D0a Ni3Mo (100), 8.3 Å film | PW91 | mean density of states in a window of roughly ±0.2 eV centred on E_F: 0.863 states/eV per atom
Mo2W (110) (I4/mmm), 4.4 Å film | DFT (PBEsol) | mean density of states in a window of roughly ±0.2 eV centred on E_F: 0.969 states/eV per atom
CuAl, (11-20) thin film, about 8 Å thick | DFT (LDA) | mean density of states in a window of roughly ±0.2 eV centred on E_F: 0.368 states/eV per atom
RhLaSi3 (I4mm) | DFT (PBEsol) | mean density of states in a window of roughly ±0.2 eV centred on E_F: 0.357 states/eV per atom
IrTiO4 (Cmmm) | RPBE | mean density of states in a window of roughly ±0.2 eV centred on E_F: 0.378 states/eV per atom
Heusler-type Mn3Si | DFT (PBEsol) (remark: doubtful) | mean density of states in a window of roughly ±0.2 eV centred on E_F: 0.934 states/eV per atom | average Fermi velocity: 1.820 10⁵ m/s | spin polarisation in the vicinity of the Fermi level: 74.25 % | largest single-site spin moment (m_max): 2.192 μ_B [measured: ordered moment 0.2 μB (Heusler type, for Mn, Mn II site, approximate)]
bcc Ta (110), 7.0 Å film | DFT (PBEsol) | mean density of states in a window of roughly ±0.2 eV centred on E_F: 1.292 states/eV per atom
GaHf (11-20) (P-6m2), 9.4 Å film | RPBE | mean density of states in a window of roughly ±0.2 eV centred on E_F: 0.829 states/eV per atom
HfMoN2 (P-6m2), (11-20) surface, 7.3 Å film | DFT (PBEsol) | mean density of states in a window of roughly ±0.2 eV centred on E_F: 0.545 states/eV per atom
silver subfluoride (Ag2F) (P-3m1) | DFT (PBE) | mean density of states in a window of roughly ±0.2 eV centred on E_F: 0.127 states/eV per atom
fcc La (001) (Fm-3m), 20.6 Å film | DFT (LDA) | mean density of states in a window of roughly ±0.2 eV centred on E_F: 1.659 states/eV per atom
face-centered cubic Pd (111), 17.9 Å film | DFT (LDA) | mean density of states in a window of roughly ±0.2 eV centred on E_F: 2.176 states/eV per atom
rutile VO2 (P42/mnm), (100) surface, 6.9 Å film | DFT (PBE) (remark: doubtful) | mean density of states in a window of roughly ±0.2 eV centred on E_F: 0.851 states/eV per atom
TiNbB2 (Amm2), (010) surface, 6.5 Å film | DFT (LDA) | mean density of states in a window of roughly ±0.2 eV centred on E_F: 0.789 states/eV per atom
Cu2ZrP2 (P-3m1), (0001) surface, 18.3 Å film | LDA (VWN) | mean density of states in a window of roughly ±0.2 eV centred on E_F: 0.167 states/eV per atom
GaLi2 (010) (Cmcm), 4.7 Å film | DFT (LDA) | mean density of states in a window of roughly ±0.2 eV centred on E_F: 0.518 states/eV per atom